Simulation summary

Within r²SCAN + harmonic transition-state theory, a germanium dangling bond with two Si back-bonds and one Ge back-bond near the SiO2/Si0.5Ge0.5(001) interface, Si0.5Ge0.5 relaxed (0.9 Å into the Si0.5Ge0.5 from interface 1, total charge 0, reaction: Ge-H + HF → Ge-F + H2) (remark: one path at one site in one model; only H's modes are counted; no tunnelling; not checked against measurements) is found to have a KIE (kH/kD) of the forward reaction at 125 °C of 4.0, a KIE (kH/kD) of the forward reaction at 400 °C of 2.5, a kinetic isotope effect on the reverse rate constant, kH/kD, at 125 °C of 2.7 and a kinetic isotope effect on the reverse rate constant, kH/kD, at 400 °C of 2.2. Na_Ga in ordered Ga0.25Al0.75P in No. 215 (an ordered alloy, with the pure elements as reservoirs) was studied in DFT-HSE06 (remark: not converged with the cell's size; not checked against measurements), where its defect formation energy at the valence band maximum (q = +1) equals 3.51 eV. Within RPBE//r²SCAN+rVV10, the reaction O-H* + Zr(NEtMe)4 → O-Zr(NEtMe)3* + HNEtMe (first ligand exchange) on amorphous Ta2O5 with 4.7 OH groups per square nanometer (1.27 nm² cell) (remark: not checked against measurements; one patch of a glass that a learned potential made) is found to have a ΔE_rxn from the separated reactants to the separated products of -0.88 eV, a reaction energy for the lowest-energy site found, between separated reactants and separated products of -0.93 eV, an E(adsorbed products) − E(separated reactants), before desorption of -0.66 eV and an energy of desorption of the gaseous product of -0.21 eV. A Zn atom (bonded to 4 O; 3.86 Å from the defect) at an O vacancy (charge 0; the missing O was bonded to 2 Ga and 1 Zn; nearest metals Ga at 1.5 Å, Ga at 1.6 Å, Zn at 2.3 Å, Zn at 3.3 Å and Ga at 3.6 Å) in amorphous Ga-Zn-O with Ga:Zn = 1:1 was studied in DFT-r2SCAN (remark: such values missed their lab check; a learned potential made the glass), where its ⁶⁷Zn quadrupolar coupling constant C_Q equals -19.3 MHz and its EFG asymmetry parameter η equals 0.72. V_O–V_Si in alpha-quartz O2Si in No. 154 (in its lowest form at each charge) was studied in DFT-r2SCAN (remark: depends on the cell's size; not checked against measurements), where its lowest eigenvalue of the elastic dipole tensor in charge state 0 (positive for lattice expansion) equals -30.0 eV, its middle principal value of the elastic dipole tensor Pij at q = 0 (positive = expands the crystal) equals -4.9 eV and its elastic dipole tensor, max. principal value (q = 0, > 0 for expansion) equals 13.6 eV. Within r²SCAN on r²SCAN+rVV10 geometries, a surface Ta atom (bonded to 10 Ta, and to Ga of the adsorbate; level with the adsorbate-free surface's top heavy atom; one of 3 alike) beside the adsorbed product of the step GaMe3 → GaMe2* + Me* on bare Ta(110) (coverage 0.81 per nm²) (remark: the product may have lower forms) is found to have a Bader effective charge of tantalum in the ground state of -0.05 e, a Bader charge of Ta with the core hole (hole charge included) of -0.76 e and a spread of the Ta 4f7/2 initial-state shifts across like atoms (highest minus lowest) of 0.17 eV. subsurface interstitial O under the Si/Ti-terminated C54-TiSi2(131) surface (axes a < b < c, the most weakly bound atom of an adsorbed layer of 5.4 O atoms/nm² (4 per cell), with the others left on the surface, most stable site 2.15 to 4.3 Å deep) was studied in BEEF-vdW on rescaled rev-vdW-DF2 geometries (remark: the same calculation in rev-vdW-DF2 missed its lab check on pure metals), where its E − E(O on surface) equals 2.79 eV. Within DFT-HSE06, Nb_Al in CuAu-I Ga0.5Al0.5As (an ordered alloy) is found to have a lowest charge state that is stable of 0.00 e. F on O's site next to a vacancy of O in HfSiO4 in I41/amd (charge 0, spin 1/2, about Cs symmetry, nucleus: Hf with 1 F at 2.06 Å and 7 O at 2.07 to 2.29 Å, 4.36 Å from the atom with the most spin) was studied in PBEsol on HSE06 geometries (remark: hardly checked against measurements for such a metal; this charge is never the stable one; the orbital term is left out, and may be large; the isotropic part lacks core polarization), where its A_iso(¹⁷⁷Hf) equals 19.1 MHz and its ¹⁷⁷Hf anisotropic hyperfine parameter b (A∥ = a + 2b) equals 1.19 MHz. Within DFT-HSE06, B_Si–B_Si in β-CSi (3C polytype, charge -1, spin 1/2, about Cs symmetry, nucleus: C with 1 B at 1.79 Å and 3 Si at 1.88 Å, 2.72 Å from the atom with the most spin) is found to have a ¹³C Fermi contact term a of 45.3 MHz, a dipolar part of the ¹³C hyperfine interaction, (A∥ − A_iso)/2 of 6.39 MHz, a Voronoi spin population of the atom of 0.064 electrons, a spin-up minus spin-down s occupation in the atom's PAW sphere of 0.007 electrons and a p-orbital spin population in the atom's PAW sphere of 0.035 electrons. Within PBEsol on rescaled r²SCAN geometries, one I atom captured by the Al monovacancy in Al2Pt in No. 225 (I next to 4 Pt and 6 Al, including the vacancy's formation, I taken from I2 gas, removed Al referred to the pure element) (remark: not checked against measurements) is found to have an energy of solution ΔE_sol (ZPE not included) of 2.53 eV and an energy of dissolution (r2SCAN ZPVE included) of 2.55 eV. Within DFT-HSE06, Cd_Ga–Zn_Ga in cubic GaP (charge -1, spin 1/2, about Cs symmetry, nucleus: P with 2 Ga at 2.31 Å, 1 Zn at 2.36 Å and 1 Cd at 2.55 Å, with the most spin) (remark: the isotropic part lacks core polarization) is found to have a ³¹P principal hyperfine coupling constant (smallest in magnitude) of -56.1 MHz, a ³¹P hyperfine parameter Ayy (principal value of intermediate magnitude) of -58.4 MHz and a ³¹P principal hyperfine coupling constant (largest in magnitude) of 309 MHz. gaseous TeMe(OSiMe3) (name: methyl(trimethylsiloxo)tellurium) was studied in binary-encounter-Bethe (BEB) theory on Hartree-Fock orbitals with an ωB97M-V threshold (remark: not checked against measurements), where its σ_ion (total, electron impact, 8 eV) equals 0.0509 Å², its σ_ion (total, electron impact, 10 eV) equals 0.753 Å², its σ_ion (total, electron impact, 12 eV) equals 1.59 Å², its σ_ion (total, electron impact, 15 eV) equals 3.44 Å², its σ_ion (total, electron impact, 20 eV) equals 8.17 Å² and its σ_ion (total, electron impact, 30 eV) equals 14.8 Å². The recoil ejection of TiF from the surface of pristine TiN(100) after an uptake of 2.8 F atoms nm⁻² (kick along the outward normal to the group TiF as a whole, which has 5 Ti-N bonds to the surface and whose Ti lies 1.82 Å below the highest atom, 0.71 nm² cell at 0 K, one trajectory after a recoil of 8.526 eV) was studied in r²SCAN molecular dynamics, where its sphere-integrated magnetic moment on the TiF fragment after 153.4 fs equals 1.97 μB. An ordered monolayer of the thiol C18H38S (R-SH → RS* + H*, R = octadecyl, H* on a surface anion) on adsorbate-free monoclinic ZrO2(001) surface (3.73 molecules per nm², 1 per cell) was studied in rev-vdW-DF2 (remark: this kind of calculation missed its lab check; such changes were mostly too negative; the surface may rebuild to a lower form), where its vacuum level shift ΔE_vac on coating, excluding band bending equals -1.08 eV. Within DFT-PBEsol, the polar o-phase of Hf0.5Zr0.5O2 (Pca2₁) (clamped to the polar phase's (011) plane at 0% biaxial strain, in its own lowest orientation, one quasi-random Hf16Zr16O64 cell) (remark: not checked against measurements) is found to have a shortest edge length of the pseudo-cubic unit cell of 5.034 angstrom, a median of the three pseudocubic lattice parameters of 5.056 angstrom and a max(apc, bpc, cpc) of 5.242 angstrom. the gas-phase dissociative ionization e⁻ + Rh(CO)(PMe3) → Rh(PMe3)⁺ + CO + 2 e⁻ was studied in CCSD(T)//ωB97X-D3(BJ) (remark: not checked against measurements), where its thermodynamic threshold energy at 0 K equals 8.04 eV. CH3N(CH2)CHCH(O)N(CH3)CH3* → CH3N(CH)CHCH(O)N(CH3)CH3* + H* on Co(0001) was studied in harmonic transition-state theory on RPBE//rev-vdW-DF2, where its log10 of the forward rate coefficient in s⁻¹ at 200 °C equals 9.4, its log10 of the forward rate coefficient in s⁻¹ at 300 °C equals 10.1, its log10 of the forward rate coefficient in s⁻¹ at 400 °C equals 10.5 and its log₁₀(k_−1/s⁻¹), reverse step, per site with θ = 1 for each reacting adsorbate, T = 300 °C equals 7.5. O_C–O_C in C in No. 227 (charge +1, spin 1/2, about Cs symmetry, nucleus: O with 2 C at 1.40 Å, part of the defect, 2.03 Å from the atom with the most spin) was studied in DD-PBE0 on HSE06 geometries, where its ¹⁷O A_iso equals -215 MHz, its anisotropic ¹⁷O hyperfine coupling constant b (A∥ = a + 2b) equals -14.9 MHz, its ¹⁷O quadrupolar coupling constant CQ equals -12.4 MHz and its Voronoi spin population of the atom equals 0.103 electrons. Within LAK on r²SCAN geometries, an O atom (of a hydroxyl; neighbours Zn at 1.85 Å (which has 4 O), Zn at 1.95 Å (3 O); H at 0.988 Å; 0.99 Å from the defect) at interstitial H (charge -1; as a hydroxyl; nearest metals Zn at 2.3 Å, Ga at 2.4 Å, Ga at 2.5 Å, Zn at 2.6 Å and Ga at 3.3 Å) in amorphous Ga-Zn oxide (Ga:Zn = 2:1) (remark: such values missed their lab check; a learned potential made the glass; it may ionize in a larger cell; metals trap two of the electrons) is found to have a ¹⁷O C_Q of 5.50 MHz and an EFG asymmetry parameter η of 0.78. The ligand transfer F* + SnCl4 → Cl* + SnFCl3, which hands Cl to a top La atom (originally bonded to 9 F) on LaF3(0001) (1.33 nm² cell) was studied in r²SCAN+rVV10 (remark: this method missed its lab check on barriers; a lower path may exist), where its activation energy from the adsorbed state equals 0.91 eV, its energy of the transition state relative to the isolated reactants equals -0.38 eV, its reverse activation energy from the adsorbed products equals 0.81 eV and its overall barrier including desorption (largest rise from any state to a later one) equals 1.46 eV. a C dangling bond (backed by three Si) with added OH near the interface of Al2O3 on 4H-SiC(0001) (1.1 Å into the 4H-SiC from interface 2, the C face, (000-1), of 4H-SiC against Al2O3) was studied in DFT-r2SCAN (remark: one site in one model; shallow levels aren't counted; a lower structure may be missing; the passivant also bonds to other atoms; its depth differs with its charge), where its stable charge state q for all Fermi levels in the 4H-SiC gap equals 0.00 e. A Zn atom (bonded to 2 O of the surface) of the adsorbed product of the step O-H* + O-ZnEt* → (O)2Zn* + C2H6 (earlier: ZnEt2 binds at O-H and loses Et as C2H6) on hydroxylated monoclinic HfO2(-111), with 2.3 terminal OH and 2.3 bridging OH per nm² (coverage 0.76 per nm²) was studied in HSE06 ΔSCF on r²SCAN+rVV10 geometries (remark: not checked against measurements; the product may have lower forms), where its core-level shift ΔEB of Zn 2p3/2 referenced to Zn bonded to 2 C in isolated DEZ molecules equals -0.31 eV. Within rev-vdW-DF2, adsorbed atomic H on Al-terminated RuAl(100) precovered with 5.6 × 10¹⁴ Cl atoms/cm² (1.07 nm² cell) (remark: the search may have missed a lower arrangement of the layer) is found to have a net Bader charge of the adsorbate of -0.32 e, a ΔΦ_ads of -0.05 eV and a highest unscaled harmonic adsorbate frequency ω_max of 1818 1/cm.